Simulation summary

| formula | space group | theory | result |
|---|---|---|---|
| Tl3O4 | Fd-3m | r²SCAN | unscreened plasma energy of free electrons 3.04 eV; lowest plasmon 1.08 eV; width of clear window above plasmon 0.00 eV; sunlight absorbed by an opaque piece 72 %; daylight through a 10 nm film 84 %; mean interband ε2 from 800 to 2500 nm 1.7 |
| YIrAl4Si2 | P4/mmm | r²SCAN | unscreened plasma energy of free electrons 3.95 eV; least unscreened plasma energy over polarisations 3.25 eV; lowest plasmon 16.75 eV; plasmonic quality −ε1/ε2 at 633 nm 0.02; sunlight absorbed by an opaque piece 42 %; daylight through a 10 nm film 21 % |
| MgMn2AuN | P4/mmm | r²SCAN | unscreened plasma energy of free electrons 5.24 eV; least unscreened plasma energy over polarisations 4.98 eV; lowest plasmon 8.91 eV; plasmonic quality −ε1/ε2 at 633 nm 0.02; sunlight absorbed by an opaque piece 44 %; daylight through a 10 nm film 37 % |
| Ca3Mg4Pd4 | Immm | r²SCAN | unscreened plasma energy of free electrons 4.18 eV; least unscreened plasma energy over polarisations 3.66 eV; lowest plasmon 8.64 eV; plasmonic quality −ε1/ε2 at 633 nm 1.2; sunlight absorbed by an opaque piece 29 %; daylight through a 10 nm film 41 % |
| Sc4ON3 | Pm-3m | r²SCAN | unscreened plasma energy of free electrons 4.51 eV; lowest plasmon 1.82 eV; width of clear window above plasmon 0.78 eV; sunlight absorbed by an opaque piece 51 %; daylight through a 10 nm film 93 %; mean interband ε2 from 800 to 2500 nm 3.2 |
| VZn2 | I4/mmm | r²SCAN | unscreened plasma energy of free electrons 4.36 eV; lowest plasmon 15.15 eV; sunlight absorbed by an opaque piece 43 %; daylight through a 10 nm film 15 %; mean interband ε2 from 800 to 2500 nm 25 |
| Y2Ir3Si | R-3m | r²SCAN | unscreened plasma energy of free electrons 4.39 eV; least unscreened plasma energy over polarisations 3.78 eV; lowest plasmon 17.90 eV; sunlight absorbed by an opaque piece 40 %; daylight through a 10 nm film 20 %; width of hyperbolic range 0.00 eV |
| Y6As5 | C2/m | r2SCAN+rVV10 | unscreened plasma energy of free electrons 2.46 eV; least unscreened plasma energy over polarisations 2.38 eV; lowest plasmon 16.09 eV; sunlight absorbed by an opaque piece 64 %; daylight through a 10 nm film 38 %; width of hyperbolic range 0.00 eV |